First-principles data

| Formula | Symmetry | Case | Functional | Remark | Result |
|---|---|---|---|---|---|
| amorphous In-Zn-O with In:Zn = 1:2 | - | H atom (of a hydroxyl; nearest O at 0.979 and 1.86 Å; its O has Zn at 2.04 Å (which has 4 O), In at 2.17 Å (6 O), In at 2.24 Å (5 O)) at interstitial H (charge +1; as a hydroxyl; nearest metals Zn at 2.5 Å, In at 2.5 Å, In at 2.7 Å, In at 2.7 Å and In at 2.8 Å) | r2SCAN | such values missed their lab check, which had only other elements; a learned potential made the glass | ²H quadrupole coupling C_Q (eQV_zz/h) 0.245 MHz; η (EFG) 0.02 |
| aqueous cleavage of the Sn-O bond of Sn(CH3)(OH)2-OSn(OH)2CH3 (a cluster model of a tin-oxo resist) by HF2⁻ | - | 3 extra explicit H2O, [etchant] = 1 M, incoming ligand coordinates to the metal first | ωB97M-V/SMD//B3LYP-D4 | this method missed its lab check; the change with temperature is unreliable; the metal has fewer neighbors than in many solids, so may react far more easily than its film; the metal may hold too few waters; ωB97M-V's barriers on metals are below measured ones; forms with a further bridge, which can be much lower, were left out | Gibbs free energy of activation ΔG‡ at 80 °C for the greatest climb from the reactants or any previously reached minimum 31.3 kJ mol⁻¹; log10 of the Eyring rate constant per bond (s⁻¹) at 80 °C and 1 M etchant 8.2 |
| beta-Si3N4 | P63/m | interstitial C, charge 0, spin 1, about Cs symmetry, nucleus: N with 3 Si at 1.72 to 1.74 Å, 4.03 Å from the atom with the most spin, mean of 2 alike | DD-PBE0 on HSE06 geometries | - | isotropic ¹⁴N hfcc 1.20 MHz; nitrogen-14 anisotropic hyperfine parameter (A∥ − a)/2 0.44 MHz; ¹⁴N nuclear quadrupole coupling constant -2.31 MHz; atomic spin population (Voronoi partitioning) 0.014 electrons |
| α-cristobalite SiO2(101) terminated by 4.9 non-geminal single silanol groups per nm² | - | reaction O-H* + CoCp2 → O-Co(C5H5)* + CpH (first ligand exchange), 1.63 nm² surface cell | RPBE//r2SCAN+rVV10 | not checked against measurements; its electronic state is in doubt | ΔE_rxn from the separated reactants to the separated products 1.34 eV; overall reaction energy at the best site found, separated reactants to separated products 1.13 eV; energy needed to release the adsorbed product into the gas phase 0.52 eV |
| H_i in a-Ga-Zn-O (Ga:Zn = 1:2) | - | 156-atom model no. 7, E_F = E_CBM, chemical potential from ½H2 | DD-PBE0 | a learned potential made the glass; not checked against measurements; includes a lasting rearrangement of the glass | E_form at the most stable site (OH beside 2 trapped e⁻, q = -1) -0.41 eV |
| amorphous In-Ga-Zn oxide (In:Ga:Zn = 2:1:1) | - | Ga atom (bonded to 5 O; 3.37 Å from the defect) at an O vacancy holding one H (charge -1; as H on metal; the missing O was bonded to 1 Ga and 2 Zn; nearest metals Zn at 1.6 Å, Ga at 1.6 Å, Zn at 2.2 Å, Zn at 2.6 Å and In at 3.3 Å) | LAK on r2SCAN geometries | such values missed their lab check; a learned potential made the glass; the structure isn't a minimum in HSE06; it may ionize in a larger cell; metals trap two of the electrons, and in HSE06 such forms are almost never as stable as charge +1 | ⁷¹Ga quadrupolar coupling constant C_Q 14.2 MHz |
| gaseous Mo(C6H6)2 | - | name: bis(benzene)molybdenum | B2GP-PLYP-D3(BJ)//ωB97X-D3(BJ) | not checked against measurements | vertical ionisation energy (VIE) 5.48 eV; adiabatic ionization energy 5.51 eV |
| the gas-phase dissociation NH2⁻ → NH⁻ + H | - | - | ωB97M-V//ωB97X-D3(BJ) | not checked against measurements | dissociation energy D_0 4.32 eV |